Relaxed structures from a DFT study of C on As's site at the B core of the 90° Shockley partial in BAs (F-43m)

They can include metastable forms and reference structures, such as a clean host or a free molecule. Learned potentials proposed many of the starting structures, and made any amorphous part.

The defect in the dipole's cell (As287B288C, charge +1), relaxed in r2SCAN:
576
Lattice="16.5858 -16.6472 0.0114 18.557 16.6472 -0.0169 0 0 13.5337" pbc="T T T"
As 13.289 -11.439 0.016
As 19.163 -11.43 0.008
B 15.243 -10.738 0.017
As 9.283 -8.67 0.015
As 15.206 -8.655 0.013
B 17.165 -7.969 0.013
As 17.182 -5.892 0.013
As 22.986 -5.925 0.005
B 24.932 -5.269 0.021
B 13.266 -5.173 0.008
B 19.145 -5.209 0.01
As 24.964 -3.215 0.03
As 13.343 -3.085 0.008
As 19.225 -3.133 0.01
B 21.197 -2.454 0.002
B 3.221 -2.416 0.017
B 15.357 -2.415 0.01
As 15.571 -0.34 0.022
B 17.557 0.35 0.005
B 0.992 0.359 0.026
As 17.79 2.423 0.009
As 30 2.378 0.016
As 12.046 2.551 0.017
B 25.824 3.017 0.035
B 19.781 3.118 0.006
B 31.943 3.13 0.009
B 13.988 3.175 0.006
As 25.849 5.138 0.015
As 14.073 5.225 0.009
As 19.889 5.196 0.006
B 16.018 5.901 0.006
B 21.873 5.879 0.008
B 27.841 5.851 0.004
As 10.248 7.971 -0.004
As 16.052 7.963 0.006
As 21.908 7.969 0.005
B 12.188 8.631 0.016
B 17.994 8.662 0.002
B 23.878 8.664 0.008
As 12.181 10.672 0.032
As 17.978 10.735 0
As 23.863 10.768 -0.001
B 14.104 11.371 -0.004
B 19.917 11.439 -0.001
As 19.841 13.517 -0.003
B 15.942 14.179 -0.009
B 26.906 -2.586 0.109
As 2.993 -0.326 0.055
B 6.732 0.407 0.061
B 11.599 0.564 0.286
As 27.214 -0.59 0.412
B 9.941 0.563 0.979
As 29.492 -0.557 1.544
As 9.316 2.542 1.536
B 10.281 -5.117 1.648
As 10.306 -2.993 1.586
B 7.363 5.957 1.648
As 14.421 -14.211 1.705
B 16.356 -13.499 1.704
As 16.245 -11.428 1.705
As 22.04 -11.406 1.686
B 12.26 -10.779 1.707
B 18.183 -10.737 1.702
As 12.239 -8.666 1.699
As 18.142 -8.665 1.701
As 23.931 -8.656 1.683
B 8.29 -7.954 1.706
B 14.215 -7.968 1.706
B 20.087 -7.982 1.696
B 25.874 -8.011 1.699
As 25.873 -5.981 1.707
As 14.232 -5.873 1.706
As 20.099 -5.911 1.698
As 8.291 -5.823 1.691
B 16.216 -5.196 1.706
B 22.046 -5.227 1.698
As 22.112 -3.158 1.698
As 4.245 -3.092 1.711
As 16.296 -3.115 1.708
B 29.702 -2.584 1.696
B 24.064 -2.497 1.715
B 6.203 -2.352 1.72
B 12.387 -2.351 1.682
B 18.286 -2.431 1.702
As 18.48 -0.356 1.692
As 24.237 -0.411 1.682
B 20.482 0.34 1.668
B 33.235 0.35 1.681
B 14.691 0.365 1.725
As 14.892 2.441 1.701
As 20.741 2.411 1.691
As 3.646 2.458 1.697
B 28.876 2.986 1.704
B 16.857 3.125 1.701
B 22.779 3.076 1.692
B 5.526 3.189 1.653
B 11.173 3.294 1.69
As 28.83 5.125 1.695
As 16.963 5.198 1.698
As 22.858 5.17 1.696
As 11.198 5.302 1.696
B 24.859 5.839 1.715
B 13.138 5.928 1.701
B 18.926 5.892 1.697
As 13.156 7.967 1.707
As 18.966 7.97 1.695
As 24.878 7.963 1.7
B 15.089 8.653 1.698
B 20.925 8.667 1.694
As 15.073 10.71 1.697
As 20.911 10.753 1.692
B 16.995 11.42 1.691
B 22.866 11.465 1.692
As 16.921 13.489 1.685
B 18.833 14.204 1.687
As 18.621 16.296 1.693
B 27.803 -5.325 1.755
As 27.799 -3.296 1.799
As 12.726 -0.279 1.764
B 3.964 0.382 1.76
As 26.74 2.315 1.776
As 6.031 -0.255 1.853
B 26.194 0.282 1.939
As 9.844 -0.227 3.021
B 9.398 -2.296 3.288
As 32.282 -0.381 3.342
B 23.303 0.302 3.344
B 30.239 0.312 3.316
B 8.347 3.267 3.255
As 8.326 5.294 3.323
As 17.341 -14.201 3.403
B 19.254 -13.491 3.405
As 13.288 -11.445 3.397
As 19.155 -11.427 3.398
B 15.245 -10.744 3.397
B 21.078 -10.734 3.393
As 9.28 -8.673 3.396
As 15.208 -8.661 3.395
As 21.041 -8.676 3.392
B 17.168 -7.975 3.395
B 22.971 -7.991 3.381
B 11.251 -7.948 3.385
As 17.184 -5.897 3.394
As 22.973 -5.949 3.389
As 11.259 -5.827 3.367
B 24.914 -5.324 3.393
B 13.255 -5.158 3.397
B 19.147 -5.216 3.393
B 7.309 -5.101 3.394
As 24.928 -3.303 3.398
As 30.642 -3.21 3.407
As 13.312 -3.062 3.405
As 19.225 -3.139 3.39
As 7.296 -2.962 3.387
B 21.187 -2.451 3.387
B 3.201 -2.426 3.396
B 15.342 -2.407 3.404
As 21.35 -0.373 3.371
As 2.973 -0.334 3.409
As 15.551 -0.333 3.44
B 0.997 0.361 3.388
B 11.786 0.397 3.439
B 17.562 0.351 3.409
As 17.791 2.424 3.394
As 23.714 2.364 3.413
As 29.975 2.387 3.376
As 12.026 2.482 3.378
As 6.463 2.554 3.392
B 13.973 3.14 3.394
B 19.786 3.115 3.386
B 31.94 3.121 3.377
As 25.844 5.133 3.433
As 14.062 5.207 3.392
As 19.892 5.196 3.387
B 27.84 5.844 3.394
B 16.011 5.889 3.39
B 21.878 5.881 3.386
B 10.248 5.96 3.381
As 10.249 7.987 3.39
As 16.047 7.954 3.388
As 21.914 7.976 3.384
B 12.193 8.632 3.403
B 17.989 8.656 3.387
B 23.89 8.679 3.388
As 12.188 10.666 3.422
As 17.973 10.729 3.383
As 23.887 10.794 3.381
B 14.102 11.381 3.396
B 19.91 11.432 3.382
As 19.83 13.509 3.377
B 15.94 14.182 3.375
B 26.826 -2.598 3.507
B 25.814 3.01 3.476
B 6.913 0.56 3.673
As 26.514 -0.594 3.812
B 8.559 0.552 4.39
As 24.223 -0.569 4.929
As 9.185 2.518 4.937
As 10.294 -2.998 5.036
B 33.225 0.349 5.046
B 7.37 5.943 5.04
As 14.407 -14.214 5.093
B 16.349 -13.505 5.102
As 16.24 -11.433 5.094
As 22.038 -11.4 5.102
B 12.284 -10.746 5.088
B 18.179 -10.742 5.095
As 18.138 -8.67 5.091
As 23.935 -8.66 5.072
As 12.254 -8.649 5.078
B 8.288 -7.959 5.09
B 14.224 -7.959 5.085
B 20.081 -7.991 5.091
B 25.872 -7.997 5.092
As 25.873 -5.964 5.099
As 14.24 -5.871 5.083
As 20.09 -5.924 5.087
As 8.29 -5.832 5.084
B 22.032 -5.251 5.08
B 27.808 -5.311 5.125
B 16.221 -5.196 5.085
B 10.275 -5.121 5.063
As 22.081 -3.199 5.079
As 4.224 -3.111 5.082
As 16.305 -3.118 5.086
B 24.021 -2.583 5.075
B 29.661 -2.508 5.086
B 6.161 -2.357 5.078
B 18.293 -2.43 5.083
B 12.34 -2.347 5.117
As 18.491 -0.354 5.091
As 29.481 -0.412 5.054
B 20.472 0.345 5.072
B 3.843 0.378 5.115
B 14.573 0.371 5.146
As 14.873 2.439 5.098
As 20.728 2.417 5.083
As 3.642 2.465 5.095
B 16.85 3.12 5.087
B 22.748 3.098 5.083
B 28.958 3.089 5.094
B 5.529 3.206 5.125
B 11.121 3.171 5.064
As 11.172 5.231 5.068
As 16.959 5.195 5.083
As 22.848 5.184 5.083
As 28.88 5.179 5.082
B 13.117 5.895 5.084
B 18.925 5.887 5.08
B 24.846 5.861 5.1
As 13.145 7.946 5.09
As 18.964 7.965 5.078
As 24.872 7.972 5.085
B 15.084 8.635 5.08
B 20.923 8.659 5.077
As 15.074 10.692 5.078
As 20.907 10.745 5.073
B 16.993 11.417 5.074
B 22.859 11.451 5.072
As 16.925 13.492 5.069
B 18.839 14.205 5.07
As 18.634 16.297 5.059
As 27.798 -3.278 5.16
As 5.794 -0.275 5.163
As 12.493 -0.259 5.239
As 26.988 2.35 5.164
B 27.531 0.306 5.326
As 8.66 -0.261 6.399
B 9.147 -2.324 6.662
As 21.428 -0.381 6.729
As 32.358 -0.375 6.746
B 23.482 0.304 6.701
B 30.415 0.305 6.714
As 23.753 2.374 6.745
B 8.34 3.234 6.666
As 8.315 5.272 6.729
As 17.359 -14.201 6.805
B 19.292 -13.496 6.821
As 13.289 -11.439 6.783
As 19.164 -11.43 6.791
B 15.243 -10.738 6.785
B 21.09 -10.743 6.806
As 9.283 -8.671 6.782
As 15.206 -8.655 6.78
As 21.049 -8.675 6.79
B 11.256 -7.957 6.768
B 17.165 -7.969 6.781
B 22.978 -7.977 6.768
As 17.181 -5.892 6.779
As 22.987 -5.926 6.774
As 11.272 -5.845 6.75
B 24.932 -5.269 6.789
B 7.259 -5.154 6.776
B 13.266 -5.172 6.775
B 19.145 -5.208 6.777
As 24.964 -3.215 6.798
As 30.642 -3.227 6.762
As 7.189 -3.052 6.772
As 13.342 -3.084 6.776
As 19.225 -3.133 6.776
B 21.197 -2.453 6.768
B 3.219 -2.418 6.789
B 15.356 -2.415 6.777
As 2.989 -0.327 6.83
As 15.568 -0.34 6.791
B 17.555 0.35 6.772
B 0.991 0.358 6.797
B 6.732 0.397 6.832
As 17.789 2.423 6.777
As 30 2.378 6.782
As 12.033 2.549 6.806
B 25.825 3.017 6.801
B 19.78 3.118 6.773
B 31.943 3.13 6.776
B 13.979 3.174 6.785
As 25.849 5.138 6.782
As 14.069 5.223 6.78
As 19.888 5.195 6.773
B 10.242 5.932 6.759
B 16.015 5.9 6.775
B 21.872 5.878 6.775
B 27.841 5.851 6.77
As 10.247 7.967 6.765
As 16.05 7.962 6.774
As 21.907 7.968 6.772
B 12.187 8.629 6.784
B 17.993 8.661 6.77
B 23.877 8.663 6.776
As 12.181 10.67 6.799
As 17.977 10.733 6.767
As 23.862 10.765 6.768
B 14.103 11.37 6.763
B 19.916 11.438 6.766
As 19.84 13.516 6.766
B 15.942 14.179 6.758
B 26.906 -2.586 6.876
As 6.486 2.485 6.851
B 11.593 0.563 7.058
As 27.215 -0.59 7.179
B 9.935 0.564 7.746
As 29.492 -0.558 8.311
As 9.249 2.523 8.338
B 10.281 -5.115 8.418
As 10.304 -2.989 8.359
As 24.238 -0.411 8.449
B 20.483 0.34 8.434
B 33.232 0.349 8.449
B 7.359 5.952 8.423
As 14.413 -14.212 8.476
B 16.342 -13.5 8.481
As 22.06 -11.458 8.504
As 16.241 -11.428 8.475
B 12.258 -10.779 8.473
B 18.179 -10.734 8.476
As 12.238 -8.666 8.465
As 18.139 -8.662 8.471
As 23.93 -8.661 8.453
B 8.291 -7.956 8.474
B 14.214 -7.967 8.473
B 20.082 -7.97 8.471
B 25.87 -8.016 8.467
As 25.872 -5.984 8.475
As 14.232 -5.873 8.472
As 20.096 -5.904 8.468
As 8.292 -5.826 8.461
B 27.802 -5.328 8.522
B 16.215 -5.196 8.472
B 22.045 -5.226 8.465
As 22.112 -3.157 8.465
As 4.251 -3.079 8.483
As 16.296 -3.115 8.475
B 29.701 -2.586 8.463
B 24.064 -2.497 8.482
B 12.385 -2.35 8.451
B 18.286 -2.43 8.468
B 6.209 -2.315 8.505
As 18.48 -0.355 8.458
As 12.714 -0.279 8.537
B 3.963 0.384 8.529
B 14.684 0.365 8.495
As 26.74 2.315 8.542
As 14.89 2.44 8.472
As 20.742 2.411 8.457
As 3.71 2.46 8.525
B 28.874 2.985 8.47
B 16.857 3.124 8.469
B 22.779 3.076 8.459
B 11.123 3.282 8.478
As 28.829 5.125 8.461
As 16.963 5.197 8.466
As 22.858 5.171 8.463
As 11.185 5.29 8.468
B 24.86 5.838 8.482
B 13.128 5.921 8.47
B 18.926 5.892 8.464
As 13.15 7.961 8.475
As 18.966 7.971 8.462
As 24.879 7.963 8.468
B 15.084 8.649 8.466
B 20.926 8.669 8.462
As 15.07 10.707 8.464
As 20.914 10.757 8.46
B 16.993 11.417 8.459
B 22.871 11.473 8.46
As 16.918 13.487 8.452
B 18.83 14.202 8.455
As 18.619 16.294 8.461
As 27.798 -3.298 8.565
As 6.027 -0.192 8.644
B 26.194 0.282 8.706
B 5.684 3.084 8.757
As 9.812 -0.205 9.791
B 22.969 -7.991 10.147
As 11.259 -5.827 10.135
B 9.39 -2.285 10.059
As 21.35 -0.372 10.138
As 32.279 -0.383 10.109
B 23.303 0.302 10.111
B 30.237 0.311 10.082
As 29.969 2.386 10.143
As 12.013 2.483 10.146
B 31.931 3.119 10.143
B 8.034 3.158 10.053
As 8.284 5.242 10.091
B 10.218 5.923 10.148
As 23.89 10.798 10.148
B 19.911 11.433 10.149
As 19.829 13.509 10.144
B 15.937 14.179 10.142
As 17.334 -14.203 10.17
B 19.246 -13.499 10.172
As 13.284 -11.445 10.163
As 19.157 -11.428 10.165
B 15.24 -10.743 10.164
B 21.081 -10.723 10.159
As 9.281 -8.674 10.164
As 15.205 -8.66 10.162
As 21.037 -8.67 10.159
B 17.164 -7.972 10.162
B 11.251 -7.949 10.153
As 17.182 -5.895 10.161
As 22.972 -5.948 10.155
B 24.914 -5.325 10.16
B 13.255 -5.158 10.164
B 19.144 -5.209 10.159
B 7.311 -5.098 10.16
As 24.928 -3.303 10.165
As 30.639 -3.213 10.174
As 13.312 -3.062 10.172
As 19.223 -3.135 10.157
As 7.301 -2.954 10.153
B 21.187 -2.45 10.154
B 3.199 -2.423 10.163
B 15.342 -2.408 10.171
As 2.972 -0.335 10.175
As 15.55 -0.334 10.206
B 0.995 0.361 10.154
B 11.766 0.399 10.212
B 17.562 0.351 10.175
As 17.795 2.424 10.16
As 23.715 2.364 10.18
C 6.472 2.589 10.171
B 25.814 3.01 10.243
B 13.966 3.139 10.161
B 19.788 3.116 10.152
As 25.844 5.133 10.199
As 14.059 5.206 10.158
As 19.894 5.197 10.153
B 27.84 5.843 10.161
B 16.01 5.888 10.156
B 21.879 5.882 10.153
As 10.232 7.965 10.157
As 16.046 7.954 10.155
As 21.916 7.978 10.151
B 12.181 8.618 10.17
B 17.989 8.656 10.153
B 23.891 8.682 10.155
As 12.181 10.658 10.188
As 17.973 10.729 10.15
B 14.098 11.375 10.163
B 26.826 -2.599 10.274
B 6.857 0.915 10.415
As 26.514 -0.594 10.579
B 8.519 0.646 11.126
B 5.686 3.107 11.567
As 24.224 -0.568 11.696
As 9.152 2.56 11.692
As 22.057 -11.448 11.817
As 23.932 -8.66 11.835
As 12.253 -8.649 11.845
B 20.077 -7.98 11.849
As 14.24 -5.871 11.85
As 8.291 -5.832 11.848
B 22.031 -5.249 11.846
B 10.275 -5.119 11.83
As 22.081 -3.197 11.846
As 4.234 -3.09 11.844
As 10.293 -2.992 11.801
B 24.021 -2.583 11.842
B 6.175 -2.313 11.821
As 29.48 -0.413 11.821
B 20.473 0.345 11.839
B 33.223 0.348 11.812
As 20.73 2.418 11.849
As 3.7 2.466 11.804
B 11.101 3.185 11.816
As 11.171 5.236 11.832
As 16.962 5.196 11.848
As 28.879 5.179 11.849
B 7.366 5.946 11.795
B 13.117 5.897 11.849
B 18.927 5.889 11.846
As 18.966 7.968 11.844
B 15.083 8.636 11.846
B 20.927 8.664 11.844
As 15.073 10.691 11.844
As 20.911 10.752 11.839
B 16.993 11.417 11.841
B 22.867 11.464 11.838
As 16.923 13.491 11.836
B 18.838 14.203 11.836
As 18.633 16.295 11.824
As 14.397 -14.216 11.856
B 16.334 -13.507 11.858
As 16.235 -11.433 11.858
B 12.283 -10.747 11.855
B 18.175 -10.74 11.854
As 18.135 -8.668 11.854
B 8.289 -7.96 11.856
B 14.223 -7.959 11.852
B 25.869 -8 11.856
As 25.872 -5.965 11.864
As 20.087 -5.918 11.852
B 27.806 -5.313 11.891
B 16.221 -5.195 11.852
As 27.797 -3.279 11.927
As 16.306 -3.118 11.853
B 29.66 -2.51 11.853
B 18.294 -2.429 11.851
B 12.34 -2.347 11.884
As 18.492 -0.353 11.858
As 5.805 -0.208 11.889
B 3.841 0.382 11.876
B 14.573 0.371 11.91
As 26.987 2.35 11.931
As 14.879 2.439 11.858
B 16.855 3.12 11.85
B 22.749 3.098 11.85
B 28.956 3.089 11.862
As 22.848 5.184 11.85
B 24.846 5.862 11.866
As 13.144 7.946 11.856
As 24.873 7.973 11.851
As 12.491 -0.259 12.004
B 27.53 0.306 12.093
As 8.654 -0.235 13.147
B 9.149 -2.311 13.423
B 8.345 3.248 13.437
As 17.356 -14.202 13.54
B 19.289 -13.497 13.525
B 21.09 -10.744 13.519
As 21.048 -8.675 13.531
B 11.257 -7.958 13.534
B 22.978 -7.976 13.529
As 11.273 -5.846 13.516
B 7.262 -5.149 13.535
As 30.642 -3.226 13.529
As 7.191 -3.042 13.521
As 21.429 -0.381 13.496
As 32.358 -0.375 13.514
B 23.482 0.304 13.468
B 30.415 0.305 13.482
As 23.753 2.374 13.512
As 6.487 2.49 13.463
As 8.314 5.282 13.487
B 10.245 5.937 13.524
